Q: What does DFT (LDA) give for trigonal AsCd2I (P3m1)?
A: The density of states within about 0.2 eV of the Fermi energy is 0.163 states/eV per atom and the ⟨vF⟩ is 4.558 10⁵ m/s.

Task: estimate the MACE-MPA-0 (machine-learned potential) result for SnZnO2 (P3m1) (remark: doubtful: it relaxed to a cell whose proportions differ from the given one's by over 8%).
Answer: volume per atom 17.3 A^3/atom

Task: estimate the DFT (LDA) result for monoclinic C5Ge4Si5 (Cm).
Answer: density of states within about 0.4 eV of the Fermi energy 0.104 states/eV per atom

Q: What does PET-OMat-S (machine-learned potential) give for InGaAlN3 (Imm2) (+3.6% biaxial strain in the (001) plane)?
A: The volume per atom is 13.0 A^3/atom.

Q: What does DFT-PBEsol give for orthorhombic barium strontium zirconium oxide BaSrZr2O6 (Amm2)?
A: The CBM effective mass is 0.51 m0.

Q: What does DFT-PBEsol give for monoclinic Ge3PbSi2 (Cm) (+2.25% isotropic strain within the (100) plane)?
A: The calculated band gap Eg is 0.00 eV.

Q: What does DFT-PBEsol give for Zr5C2N3 (R-3m) (-2.25% biaxial strain in the (0001) plane, other dimensions held)?
A: The density of states within about 0.2 eV of the Fermi energy is 0.249 states/eV per atom.

Q: What does DFT-PBE give for InGa3PAs3 (Pmm2) (+3% uniaxial strain along [010], other dimensions held)?
A: The mean nearest-neighbour distance is 2.494 Å, the shortest In nearest-neighbour distance is 2.577 Å and the longest In bond length in the first coordination shell is 2.683 Å.

Task: estimate the DFT-PBEsol result for a sheet of VSnSe4.
Answer: WF 5.41 eV

Q: What does LDA (VWN) give for tetragonal Fe-Pd-Ni compound FePdNi2 (P4/mmm)?
A: The magnetic moment per atom is 1.14 μB/atom.

Q: What does optB86b-vdW give for orthorhombic hafnium zirconium nitride HfZrN (Cmmm) (-2% [010] uniaxial strain)?
A: The density of states within about 0.2 eV of the Fermi energy is 0.463 states/eV per atom.

Task: estimate the DFT (LDA) result for rhombohedral scandium indium gallium oxide ScIn2GaO6 (R3).
Answer: enthalpy of formation -2.47 eV per atom

Q: What does WC give for cubic cesium aluminum selenide CsAlSe2 (Fd-3m)?
A: The calculated band gap Eg is 0.52 eV.

Task: estimate the DFT-PBEsol result for AlB2-type HfB2 (P6/mmm) (+2.4% biaxial strain in the (0001) plane).
Answer: lowest optical phonon frequency at Γ (imaginary shown as negative) 439.6 cm^-1

Q: What does DFT (LDA) give for orthorhombic lead tin oxide Pb3SnO4 (Imma) (remark: doubtful: it includes the strain energy of another functional's geometry)?
A: The total-energy difference E − E(ordered P4mm) is -7.330 meV/atom.

Q: What does DFT-PBE give for GeSi5N8 (Pm) (-3.6% biaxial strain in the (001) plane, other dimensions held)?
A: The CBM effective mass is 0.78 m0.